Calculated properties

With G0W0@ωB97X-D3(BJ)//ωB97X-D3(BJ), we obtain for gaseous Al(hfac) (name: (hexafluoroacetylacetonato)aluminium) (remark: not checked against measurements) a binding energy of occupied level 8 (counted from the highest, with levels of like energy grouped) of 15.9 eV, a binding energy of occupied level 9 (counted from the highest, with levels of like energy grouped) of 16.5 eV, a binding energy of occupied level 10 (counted from the highest, with levels of like energy grouped) of 16.6 eV, a binding energy of occupied level 11 (counted from the highest, with levels of like energy grouped) of 17.4 eV, a binding energy of occupied level 12 (counted from the highest, with levels of like energy grouped) of 17.4 eV and a binding energy of occupied level 13 (counted from the highest, with levels of like energy grouped) of 17.4 eV.

Calculations on gaseous ZnEt2(NHMe2) (name: (dimethylamine)diethylzinc) with G0W0@ωB97X-D3(BJ)//ωB97X-D3(BJ) (remark: not checked against measurements) yield a binding energy of occupied level 8 (counted from the highest, with levels of like energy grouped) of 13.7 eV, a binding energy of occupied level 9 (counted from the highest, with levels of like energy grouped) of 13.7 eV, a binding energy of occupied level 10 (counted from the highest, with levels of like energy grouped) of 14.1 eV, a binding energy of occupied level 11 (counted from the highest, with levels of like energy grouped) of 14.2 eV, a binding energy of occupied level 12 (counted from the highest, with levels of like energy grouped) of 14.5 eV and a binding energy of occupied level 13 (counted from the highest, with levels of like energy grouped) of 14.5 eV.